| formula | system | theory | remark | result |
|---|---|---|---|---|
| second intermediate in the aqueous cleavage of the Ti-O bond of Ti(OH)2F-OTi(OH)3 (a cluster model of TiO2) by H2O2 (keeping its O-O bond) | 3 further explicit waters, etchant at 1 mol/L, a path on which the metal first binds the new group; at this point: with the bond whole and a new group other than water on the metal | B3LYP-D4/C-PCM | - | length of the Ti–O bond to the leaving group 1.792 Å |
| amorphous Al2O3 with 7.2 OH per nm² | reaction C5H7O2* + H* → Hacac at a full inhibitor layer of acetylacetone (enol) (bound by Hacac + OH* → C5H7O2* + H2O; 3.6 per nm²), 1.11 nm² cell | transition-state theory on optB88-vdW//r²SCAN+rVV10 | r2SCAN+rVV10 missed its lab check on layers' densities and losses; one patch of a glass that a learned potential made; the loss may only thin the layer; the slab has a lower form | log10 of the site-normalized net reaction rate in s⁻¹ at 150 °C, with competing channels neglected 0.4; log10 of the site-normalized net reaction rate in s⁻¹ at 250 °C, with competing channels neglected 2.8; log10 of the site-normalized net reaction rate in s⁻¹ at 350 °C, with competing channels neglected 4.5; log10 of the site-normalized net reaction rate in s⁻¹ at 450 °C, with competing channels neglected 5.7 |